Computed values

a-InGaZnO4 obtained at a quenching rate of 3 K ps⁻¹, H atom (neighbours Zn at 1.64 Å (which has 3 O), Zn at 1.76 Å (4 O); nearest O at 2.54 and 2.66 Å) at interstitial H (charge -1; as H on metal; nearest metals Zn at 1.6 Å, Zn at 1.8 Å, Ga at 2.8 Å, Ga at 3.0 Å and In at 3.1 Å) | DFT-r2SCAN (remark: such values missed their lab check, which had only other elements; a learned potential made the glass; usually not the lowest form at this charge) | quadrupolar coupling C_Q(²H) -0.042 MHz | η (EFG) 0.86
a-Ga2O3, H atom (neighbours Ga at 1.53 Å (which has 3 O); nearest O at 2.62 and 2.64 Å) at interstitial H (charge -1; as H on metal; nearest metals Ga at 1.5 Å, Ga at 3.0 Å, Ga at 3.1 Å, Ga at 3.1 Å and Ga at 3.2 Å) | DFT-r2SCAN (remark: such values missed their lab check, which had only other elements; a learned potential made the glass; usually not the lowest form at this charge) | quadrupolar coupling C_Q(²H) 0.083 MHz | η (EFG) 0.05
a-In–Ga–Zn–O with cation ratio In:Ga:Zn = 5:1:3, H atom (neighbours Zn at 1.64 Å (which has 3 O), In at 2.02 Å (5 O), In at 2.43 Å (3 O); nearest O at 2.72 and 2.74 Å) at an O vacancy holding one H (charge -1; as H on metal; the missing O was bonded to 3 In and 1 Zn; nearest metals In at 1.9 Å, Zn at 2.3 Å, In at 2.3 Å, In at 2.5 Å and In at 3.7 Å) | HSE06 on r2SCAN geometries (remark: such values missed their lab check, which had only other elements; a learned potential made the glass; it may ionize in a larger cell; metals trap two of the electrons, and in HSE06 such forms are almost never as stable as charge +1) | quadrupolar coupling C_Q(²H) 0.041 MHz | η (EFG) 0.88
a-In–Ga–Zn–O with cation ratio In:Ga:Zn = 5:1:6, H atom (neighbours In at 1.87 Å (which has 5 O), In at 2.09 Å (5 O); nearest O at 2.67 and 2.72 Å) at an O vacancy holding two H (charge +2; as one H on metal and a hydroxyl; the missing O was bonded to 3 In; nearest metals In at 2.0 Å, In at 2.3 Å, In at 2.6 Å, In at 2.9 Å and In at 3.3 Å) | HSE06 on r2SCAN geometries (remark: such values missed their lab check, which had only other elements; a learned potential made the glass) | quadrupolar coupling C_Q(²H) 0.054 MHz | η (EFG) 0.15
a-InZnO (In:Zn = 5:1), H atom (of a hydroxyl; nearest O at 1.012 and 1.64 Å; its O has In at 2.14 Å (which has 5 O), Zn at 2.46 Å (5 O), In at 2.48 Å (6 O), In at 2.52 Å (6 O)) at interstitial H (charge -1; as a hydroxyl; nearest metals In at 2.6 Å, In at 2.7 Å, In at 2.8 Å, In at 2.9 Å and In at 2.9 Å) | HSE06 on r2SCAN geometries (remark: such values missed their lab check, which had only other elements; a learned potential made the glass; it may ionize in a larger cell; metals trap two of the electrons, and in HSE06 such forms are almost never as stable as charge +1; includes a lasting rearrangement of the glass) | quadrupolar coupling C_Q(²H) 0.168 MHz | η (EFG) 0.07
a-In–Ga–Zn–O with cation ratio In:Ga:Zn = 1:3:2, H atom (neighbours Zn at 1.76 Å (which has 3 O), In at 1.83 Å (5 O); nearest O at 2.40 and 2.57 Å) at interstitial H (charge -1; as H on metal; nearest metals Zn at 1.8 Å, In at 1.8 Å, Ga at 2.6 Å, Zn at 2.9 Å and Zn at 3.0 Å) | HSE06 on r2SCAN geometries (remark: such values missed their lab check, which had only other elements; a learned potential made the glass; usually not the lowest form at this charge) | quadrupolar coupling C_Q(²H) 0.058 MHz | η (EFG) 0.25
amorphous In-Ga oxide (In:Ga = 3:1), H atom (of a hydroxyl; nearest O at 1.058 and 1.32 Å; its O has In at 2.08 Å (which has 6 O), In at 2.17 Å (6 O), In at 2.18 Å (6 O)) at interstitial H (charge -1; as a hydroxyl; nearest metals Ga at 2.5 Å, Ga at 2.5 Å, In at 2.5 Å, In at 2.6 Å and In at 2.7 Å) | LAK on r2SCAN geometries (remark: such values missed their lab check, which had only other elements; a learned potential made the glass; metals trap two of the electrons, and in HSE06 such forms are almost never as stable as charge +1) | quadrupolar coupling C_Q(²H) 0.091 MHz | η (EFG) 0.22
a-InZnO (In:Zn = 1:1), H atom (neighbours Zn at 1.68 Å (which has 4 O), In at 1.79 Å (4 O); nearest O at 2.44 and 2.51 Å) at interstitial H (charge -1; as H on metal; nearest metals Zn at 1.7 Å, In at 1.8 Å, Zn at 2.7 Å, Zn at 2.8 Å and Zn at 2.8 Å) | LAK on r2SCAN geometries (remark: such values missed their lab check, which had only other elements; a learned potential made the glass; usually not the lowest form at this charge) | quadrupolar coupling C_Q(²H) 0.096 MHz | η (EFG) 0.08
amorphous In-Ga-Zn oxide (In:Ga:Zn = 1:1:4), H atom (neighbours Ga at 1.65 Å (which has 3 O), Zn at 1.74 Å (3 O); nearest O at 2.67 and 2.72 Å) at an O vacancy holding one H (charge -1; as H on metal; the missing O was bonded to 1 Ga and 2 Zn; nearest metals Ga at 1.9 Å, Zn at 2.0 Å, Zn at 2.5 Å, Zn at 3.5 Å and Zn at 3.6 Å) | LAK on r2SCAN geometries (remark: such values missed their lab check, which had only other elements; a learned potential made the glass; metals trap two of the electrons, and in HSE06 such forms are almost never as stable as charge +1; includes a lasting rearrangement of the glass) | quadrupolar coupling C_Q(²H) 0.062 MHz | η (EFG) 0.52
a-In–Ga–Zn–O with cation ratio In:Ga:Zn = 2:1:1, H atom (of a hydroxyl; nearest O at 1.007 and 1.59 Å; its O has Zn at 2.10 Å (which has 4 O), In at 2.21 Å (5 O), In at 2.28 Å (5 O)) at interstitial H (charge +1; as a hydroxyl; nearest metals Ga at 2.5 Å, Zn at 2.6 Å, In at 2.7 Å, Zn at 2.8 Å and In at 3.0 Å) | DFT-r2SCAN (remark: such values missed their lab check, which had only other elements; a learned potential made the glass; includes a lasting rearrangement of the glass) | quadrupolar coupling C_Q(²H) 0.177 MHz | η (EFG) 0.11
a-In2O3, H atom (of a hydroxyl; nearest O at 0.971 and 2.28 Å; its O has In at 2.17 Å (which has 5 O), In at 2.19 Å (5 O), In at 2.61 Å (6 O)) at an O vacancy holding two H (charge +2; as one H on metal and a hydroxyl; the missing O was bonded to 4 In; nearest metals In at 1.9 Å, In at 2.2 Å, In at 2.3 Å, In at 2.5 Å and In at 3.7 Å) | DFT-r2SCAN (remark: such values missed their lab check, which had only other elements; a learned potential made the glass) | quadrupolar coupling C_Q(²H) 0.288 MHz | η (EFG) 0.06
amorphous In-Ga oxide (In:Ga = 1:1), H atom (neighbours In at 1.78 Å (which has 5 O), Ga at 2.05 Å (4 O), In at 2.30 Å (4 O); nearest O at 2.34 and 2.40 Å) at interstitial H (charge -1; as H on metal; nearest metals In at 1.8 Å, Ga at 2.1 Å, In at 2.3 Å, Ga at 3.3 Å and In at 3.4 Å) | DFT-r2SCAN (remark: such values missed their lab check, which had only other elements; a learned potential made the glass; usually not the lowest form at this charge) | quadrupolar coupling C_Q(²H) 0.058 MHz | η (EFG) 0.36
a-GaZnO (Ga:Zn = 1:1), H atom (neighbours Ga at 1.56 Å (which has 3 O); nearest O at 2.74 and 2.89 Å) at an O vacancy holding two H (charge +2; as one H on metal and a hydroxyl; the missing O was bonded to 2 Ga and 2 Zn; nearest metals Ga at 1.8 Å, Zn at 2.6 Å, Zn at 2.9 Å, Ga at 3.0 Å and Zn at 3.1 Å) | HSE06 on r2SCAN geometries (remark: such values missed their lab check, which had only other elements; a learned potential made the glass) | quadrupolar coupling C_Q(²H) 0.076 MHz | η (EFG) 0.04
a-InZnO (In:Zn = 1:3), H atom (of a hydroxyl; nearest O at 0.974 and 2.11 Å; its O has Zn at 2.08 Å (which has 4 O), Zn at 2.09 Å (4 O), In at 2.32 Å (5 O)) at an O vacancy holding two H (charge +2; as one H on metal and a hydroxyl; the missing O was bonded to 3 In and 1 Zn; nearest metals Zn at 2.1 Å, In at 2.1 Å, In at 2.2 Å, In at 2.7 Å and Zn at 2.8 Å) | LAK on r2SCAN geometries (remark: such values missed their lab check, which had only other elements; a learned potential made the glass) | quadrupolar coupling C_Q(²H) 0.266 MHz | η (EFG) 0.05
a-In–Ga–Zn–O with cation ratio In:Ga:Zn = 1:2:1, H atom (of a hydroxyl; nearest O at 0.999 and 1.59 Å; its O has Ga at 1.85 Å (which has 4 O), In at 2.13 Å (5 O)) at interstitial H (charge -1; as a hydroxyl; nearest metals Ga at 2.5 Å, Ga at 2.6 Å, Ga at 2.6 Å, In at 2.7 Å and Ga at 3.4 Å) | HSE06 on r2SCAN geometries (remark: such values missed their lab check, which had only other elements; a learned potential made the glass; metals trap two of the electrons, and in HSE06 such forms are almost never as stable as charge +1; includes a lasting rearrangement of the glass) | quadrupolar coupling C_Q(²H) 0.190 MHz | η (EFG) 0.09
a-In–Ga–Zn–O with cation ratio In:Ga:Zn = 10:1:1, H atom (of a hydroxyl; nearest O at 0.972 and 2.59 Å; its O has Zn at 2.06 Å (which has 4 O), In at 2.24 Å (6 O), In at 2.30 Å (6 O)) at interstitial H (charge -1; as a hydroxyl; nearest metals Zn at 2.5 Å, In at 2.6 Å, In at 2.7 Å, In at 3.4 Å and In at 3.6 Å) | LAK on r2SCAN geometries (remark: such values missed their lab check, which had only other elements; a learned potential made the glass; it may ionize in a larger cell; metals trap two of the electrons, and in HSE06 such forms are almost never as stable as charge +1; includes a lasting rearrangement of the glass) | quadrupolar coupling C_Q(²H) 0.286 MHz | η (EFG) 0.02